| Compound | Space group | System | Theory | Remark | Result |
|---|---|---|---|---|---|
| VHf2S4Se2 | C2/m | sheet, 2 monolayers | rVV10 | - | net spin moment 0.1 μB/atom |
| (010)-oriented SnGe5 surface | P21/m | slab thickness 8.2 Å, H-passivated | HISS | doubtful: this k-mesh is coarse for a metal | electron affinity χ 3.2 eV |
| SnZn2Cu4GeSeS3Te4 | Cm | - | DFT-HSE06 | - | calculated bandgap 0.4 eV |
| wurtsalt ZrZnN2 | - | Ge on the N site (Ge_N) (6-fold site), on 1 of 18 sublattice sites | MS-B86bl | - | total magnetic moment per cell 0.999 Bohr magnetons; maximum local spin moment 0.281 Bohr magnetons |
| hcp Cd | - | neutral interstitial H atom (H_i), 36 atoms per supercell, pure elements as reference | DFT-PBEsol | doubtful: it relaxed to a cell whose proportions differ from the given one's by over 8% | defect formation enthalpy ΔHf 0.9 eV |
| (010)-oriented AuPdCs2O4 surface | Amm2 | film thickness 5.2 Å | DFT-HSE06 | - | E_vac − EF 3.5 eV |
| (11-20)-oriented NiCoFe2 surface | R3m | film thickness 3.7 Å | DFT (LDA) | - | calculated bandgap 0.0 eV |
| (10-10)-oriented CuMgCa surface | P-62m | film thickness 19.5 Å | DFT-PBEsol | doubtful | D(E) averaged from about 0.2 eV below to about 0.2 eV above EF 0.583 states/eV per atom |